Computed values

bare C54-TiSi2(001), surface Si atom (bonded to 4 Ti and 3 Si, and to N of the adsorbate; 0.1 Å below the adsorbate-free surface's top heavy atom) beside intact adsorbed NH, coverage 0.64 per nm² by r2SCAN+rVV10 (remark: the thin slab distorts; the surface is metastable, as it has a lower form) => distance from Si to its nearest bonded Ti neighbour 2.51 Å, longest Si–Ti bond length 2.92 Å, min. Si-Si bond distance 2.58 Å, longest Si–Si bond length 2.60 Å, Si(surface)-N(adsorbate) bond distance 1.83 Å